DFT results

GW (G0W0 from LDA) gives K3TeF (space group Pm-3m) (+2.4% biaxial strain in the (001) plane) a calculated bandgap of 3.7 eV.
DFT-LDA gives alpha-tin monoxide a calculated bandgap of 0.4 eV. In experiments on it, the band gap is 0.7 eV (indirect, approximate).
HSE06@PBE gives Na2LiAg2F5 (sodium lithium silver fluoride) (space group Imm2) (under 6 GPa) a calculated bandgap of 2.6 eV.
HSE03 predicts that YAlP2 (yttrium aluminum phosphide) (space group P3m1) has a calculated bandgap of 1.9 eV.
PBE+D3(BJ) predicts that In3GaSe4 (indium gallium selenide) (space group P3m1) (-2% isotropic strain within the (0001) plane) has a calculated bandgap of 0.7 eV.
SCAN gives Pd2GeSi (space group P21/m) (on the lattice of Ni2GeSi) a calculated bandgap of 0.0 eV.
HSE gives InGaSe2 (indium gallium selenide) (space group P-6m2) a calculated bandgap of 1.3 eV.
GGA-PBE gives Ti2Nb3ZrN6 (titanium niobium zirconium nitride) (space group P3m1) a calculated bandgap of 0.0 eV.
GGA-PBEsol predicts that BaSc2Si2O8 (space group P-3) has a calculated bandgap of 4.6 eV.
GGA-PBEsol predicts that VTaSi2 (vanadium tantalum silicide) (space group Immm) has a calculated bandgap of 0.0 eV.
DFT-LDA gives intermetallic TiNiCu (space group I4mm) (+2% uniaxial strain parallel to [110]) a calculated bandgap of 0.0 eV.
GW (G0W0 from PBE) gives fluorite cadmium fluoride (under 4 GPa) a calculated bandgap of 5.6 eV. In the lab, CdF2 (Fm-3m) at ambient pressure shows a band gap of 8.0 eV (approximate value).